DFT results

CdBr3 (space group C2) was studied in M06-SX, where its calculated smallest direct gap equals 3.992 eV. Within r2SCAN, Sr₂CdPBi (space group P2₁/m) is found to have a calculated band gap of 0.43 eV. Within PBEsol, VPd (space group P4/mmm) is found to have a bulk modulus of 222 GPa. Nb3MoSe2Te6 (space group P3m1) (-1.5% uniaxial strain along [1-100], other dimensions held) was studied in r2SCAN+rVV10, where its mean distance to the nearest neighbour equals 2.721 Å, its shortest distance from Te to its first shell of neighbours equals 2.716 Å and its longest distance from Te to its first shell of neighbours equals 2.787 Å. Within r2SCAN+rVV10, an atomically thin sheet of ordered GeS₁.₅Te₀.₅ (-0.8% biaxial strain in its plane) is found to have a density of states within about 0.2 eV of the Fermi level of 0.216 states/eV per atom. Within GLLB-SC, 2H-silver aluminium oxide (+2.4% shear strain between [11-20] and [1-100]) (remark: doubtful) is found to have a hole mass (harmonic mean over directions) of 3.103 m_e. ordered Cs₂SnCl₂I₀.₅Br₁.₅ (space group Amm2) was studied in AM05+SOC, where its hole mass (harmonic mean over directions) equals 0.237 m_e. CoPtPdSi3 (space group P4mm) (at 20 GPa) was studied in PBEsol, where its density of states within about 0.2 eV of the Fermi level equals 0.467 states/eV per atom. HfGeSeTe₃ (space group Cmc2₁) was studied in MS1, where its calculated smallest direct gap equals 0.696 eV. C₁₇Fe₅NiO₁₆ (space group P-1) was studied in BEEF-vdW (remark: doubtful: it includes the strain energy of another functional's geometry), where its formation energy equals -0.70 eV/atom. distrontium iridium tetroxide (space group P4/mmm) was studied in HSE06, where its calculated band gap equals 2.16 eV. In the lab, Sr2IrO4 (I41/acd) shows a band gap of 0.24 eV. Mo₃Ag₄Cu (space group P2/m) was studied in PBEsol, where its reflectance at 589 nm equals 62.66 %, its refractive index at 589 nm equals 3.272, its extinction coefficient at 589 nm equals 4.098, its refractive index at 193 nm equals 1.306 and its extinction coefficient at 193 nm equals 2.001.